DFT results

crystal	symmetry	method	result
YSe₂S	Cmcm	r2SCAN+rVV10	G 33.9 GPa; elastic modulus 85.6 GPa; Poisson's ratio 0.26; mass density 5.29 g/cm3; bulk modulus B 51.8 GPa; elastic anisotropy (universal index) 2.9
Cs₂SiF₆	Fm3̄m	hybrid DFT (HSE06)	calculated band gap Eg 9.33 eV
NiPtSbO6	P42nm	r2SCAN+U	magnetic moment per atom 0.33 μB/atom
HgCdCl₂	R3̄m	r2SCAN+SOC	SOC-induced valence-band spin splitting 0.00 meV; k-linear spin-splitting coefficient of the valence band 0.00 eV Å; conduction band spin-splitting energy 0.00 meV; spin-splitting parameter α of the conduction band 0.00 eV Å
cubic NiAs₂	-	DFT (r2SCAN)	free-carrier plasma energy without interband screening 2.38 eV; lowest bulk plasmon energy 20.65 eV; solar absorptance at zero transmittance 41 %; daylight transmittance of a 10 nm film 11 %; mean ε2 over 800–2500 nm (interband only, no Drude term) 28
Rb2NpO2Cl4	C2/m	r2SCAN+rVV10	neptunium site moment 0.81 μ_B; oxygen site moment -0.04 μ_B
Ba₃Hf₂Se₇	I4/mmm	r2SCAN+rVV10 shifted to the HSE06 gap	long-wavelength limit of the optical refractive index n∞ 2.79; high-frequency relative permittivity 7.78; index of refraction n for 589 nm light 3.37; double refraction at long wavelengths 0.047; Δn(589 nm) 0.072; direct absorption onset at α = 1 μm⁻¹ 1.39 eV
CaZnSb₂	I4/mmm	r2SCAN+rVV10	N(EF) including spin-orbit coupling 0.13 per eV per atom